Ni3Cu (Pm-3m), (100) surface, ending in NiCu over 2 Ni by r²SCAN -> electron work function 4.84 eV
Zr$_5$Te$_6$ (P-3m1), (0001) surface, 3 Te termination above 3 Te and 7 Zr by r2SCAN+rVV10 -> electron work function 4.76 eV
Ir$_6$WTa (P-6m2), (0001) surface, WIr$_3$ termination above TaIr$_3$ by r²SCAN -> electron work function 5.46 eV
Ti$_3$O$_5$ (trititanium pentoxide) (C2/m), (100) surface, 2 O termination above 2 Ti by r²SCAN -> electron work function 4.16 eV
SnZnZr$_6$ (Pm-3), (211) surface, 2 Zr termination above Zr$_2$ZnSn by r²SCAN -> electron work function 3.64 eV
SnNiTe (Pmn2$_1$), (001) surface, half a layer of Ni termination above Te by r²SCAN -> electron work function 4.79 eV
SnSrBa$_2$O (Imma), (101) surface, half a layer of Sr termination above Ba$_2$Sn$_2$ by r2SCAN+rVV10 -> electron work function 2.49 eV
Co$_2$CaGeSi (I4mm), (103) surface, Co termination above Ge by r²SCAN -> electron work function 3.93 eV